[r2SCAN] amorphous InGaZnO₄ cooled from the melt at 270 K/ps, In atom (bonded to 5 O; 3.90 Å from the defect) at interstitial H (charge +1; as a hydroxyl; nearest metals Zn at 2.5 Å, In at 2.8 Å, In at 2.8 Å, Ga at 3.0 Å and In at 3.1 Å) (remark: not checked against measurements; a learned potential made the glass; without the cell's charged background, about 0.2 eV higher per unit of positive charge; with the core hole its sign may differ): initial-state In 1s core-level binding energy shift relative to the In average in the defect-free film = 0.32 eV, change in the atom's initial-state In 1s binding energy on introducing the defect = 0.03 eV
[r2SCAN] amorphous gallium-zinc oxide (1:5 Ga:Zn), O atom (bonded to 4 Zn; 1.99 Å from the defect) at interstitial H (charge -1; as a hydroxyl; nearest metals Zn at 2.3 Å, Zn at 2.4 Å, Ga at 2.5 Å, Zn at 2.5 Å and Zn at 2.6 Å) (remark: not checked against measurements; a learned potential made the glass; it may ionize in a larger cell; metals trap two of the electrons, and in HSE06 such forms are almost never as stable as charge +1; includes a lasting rearrangement of the glass; without the cell's charged background, about 0.2 eV higher per unit of positive charge; with the core hole its sign may differ): initial-state O 1s core-level binding energy shift relative to the O average in the defect-free film = -0.06 eV, change in the atom's initial-state O 1s binding energy on introducing the defect = -0.02 eV
[rev-vdW-DF2] adsorbed CHCH₂CH₂C on Ir(211): minimum adsorbate–surface C–Ir distance = 2.02 angstrom, longest C-C bond length in the adsorbate = 1.55 angstrom, maximum C-H bond length within the adsorbate = 1.11 angstrom
[r2SCAN-D4//ωB97X-D3(BJ)] the gas-phase dissociative electron attachment e⁻ + SiH3(NiPr2) → SiH3⁻ + NiPr2 (remark: not checked against measurements): Eth (thermochemical, 0 K) = 2.09 eV
[PBEsol] adsorbate-free Cu(111), band of the bend of CH bonded to two C (mixed with the skeletal bend at C bonded to two C and N; the 8th highest in wavenumber of 8 such; one mode per cell) at the reacting site after the step aniline → NHPh* + H* (aniline dissociates at a bond to H), 0.9 nm² surface cell (remark: such values missed their lab check in r2SCAN+rVV10; the product may have lower forms): harmonic frequency ω = 719 cm-1
[rev-vdW-DF2] bare Ru(0001), ordered monolayer of the thiol C12H26S (R-SH → RS* + ½ H2, R = dodecyl), 3.97 molecules per nm², 1 per cell (remark: this kind of calculation missed its lab check; such changes were mostly too negative): WF shift vs. uncoated substrate = -1.53 eV
[PBE0-D3(BJ)//ωB97X-D3(BJ)] gas-phase EI fragmentation SbClBr + e⁻ → [SbCl]⁺ + Br + 2e⁻ (remark: not checked against measurements): Eth (thermochemical, 0 K) = 11.17 eV
[B2GP-PLYP-D3(BJ)//ωB97X-D3(BJ)] gaseous PtO, name: platinum monoxide (remark: not checked against measurements; includes a large, rough spin-orbit shift): electron affinity at the fixed neutral geometry = 2.08 eV, electron affinity E(optimized neutral) − E(optimized anion) = 2.04 eV, VDE of the anion = 2.13 eV
[ωB97M-V//ωB97X-D3(BJ)] dissociative ionization of gaseous SiOI into SiI + O⁺ + 2 e⁻ by electron impact (remark: not checked against measurements): Eth (thermochemical, 0 K) = 19.40 eV
[r2SCAN] Si at the coincidence interface of Cu(111) with Ta-terminated trigonal Ta2N(0001), one solute atom per 0.72 nm², matched at 13:9 surface cells, rotated by 13.9°, Ta2N strained by -1.2% and -1.2% (remark: not checked against measurements; an idealized interface, with no sites tried inside the Ta2N; the conductor would break within itself first): free-surface segregation energy of a solute from a substitutional site in bulk Cu to the Ta₂N fracture surface (negative if bound) = -0.38 eV
[r2SCAN on r2SCAN+rVV10 geometries] α-cristobalite SiO2(101) with 4.9 single silanols per nm², surface O atom (bonded to Si, and to Hf of the adsorbate; 0.4 Å below the adsorbate-free surface's top heavy atom) beside the adsorbed product of the step Hf-O-H* + SiMe3(NMe2) → Hf-O-SiMe3* + HNMe2 (earlier: HfCl4 binds at O-H and loses Cl as HCl, then H2O replaces the grafted group's Cl with OH, releasing HCl (three times)), coverage 0.61 per nm² (remark: the product may have lower forms): net Bader charge of the oxygen atom in the ground state = -1.45 e, O Bader charge (core-hole state, incl. hole charge) = -0.83 e
[PBEsol] WSi₂, [001]-oriented step edge on the (110) face, C11b structure, unreconstructed, one layer high, from the vicinal (530) surface with terraces 9.1 Å wide (remark: such dipoles came out smaller than the few measured ones): step dipole moment per repeat unit (positive when it reduces the work function) = -0.481 D